{"compound": "MoGa4", "space_group": "Immm", "method": "GGA-PBEsol", "remark": "doubtful: it includes the strain energy of another functional's geometry", "heat of formation [eV per atom]": 0.07}
{"compound": "high quartz (SiO2)", "measured": "SiO2 (α-quartz): formation enthalpy = -910.7 kJ/mol (298 K, assessed for consistency with phase equilibria)", "method": "PW91", "remark": "doubtful: it includes the strain energy of another functional's geometry", "heat of formation [eV per atom]": -2.73}
{"compound": "LuScSi2O7", "space_group": "C2", "method": "WC", "remark": "doubtful: it includes the strain energy of another functional's geometry", "heat of formation [eV per atom]": -3.27}
{"compound": "SrRuO3", "space_group": "Imma", "method": "r²SCAN", "remark": "doubtful: it includes the strain energy of another functional's geometry", "heat of formation [eV per atom]": -2.07}
{"compound": "Cr2NiO3", "space_group": "P-3m1", "method": "GGA-PBE", "heat of formation [eV per atom]": -1.01}
{"compound": "GaAlAsSb", "space_group": "Pm", "method": "GGA-PBE", "heat of formation [eV per atom]": -0.26}
{"compound": "Sn3SiSe8", "space_group": "C2/m", "method": "GGA-PBE", "remark": "doubtful: it includes the strain energy of another functional's geometry", "heat of formation [eV per atom]": -0.14}
{"compound": "Ga2AlAs3", "space_group": "I-4m2", "method": "GGA-PBE", "heat of formation [eV per atom]": -0.39}
{"compound": "Nb2Pb4C3Ge3", "space_group": "P3m1", "method": "PET-MAD-S 1.6 (machine-learned potential)", "remark": "doubtful: it relaxed to a cell whose proportions differ from the given one's by over 8%", "heat of formation [eV per atom]": 0.69}
{"compound": "K2Na3Cl5", "space_group": "I4/mmm", "method": "PET-MAD-S 1.6 (machine-learned potential)", "heat of formation [eV per atom]": -2.13}
{"compound": "CrHfCN", "space_group": "Cm", "method": "MACE-MPA-0 (machine-learned potential)", "heat of formation [eV per atom]": -0.76}
{"compound": "YSc2In3N6", "space_group": "Cm", "method": "GGA-PBE", "heat of formation [eV per atom]": -0.71}
{"compound": "HfZr2Ti2N5", "space_group": "Immm", "method": "GGA-PBEsol", "heat of formation [eV per atom]": -1.92}
{"compound": "CaAl2C2", "space_group": "P2/m", "method": "WC", "heat of formation [eV per atom]": 0.16}
{"compound": "KSbHf2O6", "space_group": "I-42m", "method": "MACE-MPA-0 (machine-learned potential)", "heat of formation [eV per atom]": -2.73}
{"compound": "VZr2N3", "space_group": "P-3m1", "method": "PET-OMAD-S (machine-learned potential)", "heat of formation [eV per atom]": -1.64}
{"compound": "PbSi3C2Ge2", "space_group": "P3m1", "method": "rev-vdW-DF2", "heat of formation [eV per atom]": 0.26}
{"compound": "HfSi2Ge3", "space_group": "Cm", "method": "GGA-PBEsol", "remark": "doubtful: it includes the strain energy of another functional's geometry", "heat of formation [eV per atom]": 0.11}
{"compound": "Hf2Ti3MoN6", "space_group": "Cm", "method": "SevenNet-0 (machine-learned potential)", "heat of formation [eV per atom]": -1.53}
{"compound": "Mn2SbNbO6", "space_group": "Cmcm", "method": "PBE+U", "heat of formation [eV per atom]": -2.30}
{"compound": "BiPd", "space_group": "R-3m", "method": "MACE-MPA-0 (machine-learned potential)", "heat of formation [eV per atom]": -0.16}
{"compound": "YHf2TaO8", "space_group": "I-4", "method": "r²SCAN", "heat of formation [eV per atom]": -3.69}
{"compound": "GaAlCO", "space_group": "P63mc", "method": "MACE-MPA-0 (machine-learned potential)", "heat of formation [eV per atom]": -0.73}
{"compound": "InPtAgGa", "space_group": "F-43m", "method": "GGA-PBEsol", "heat of formation [eV per atom]": -0.07}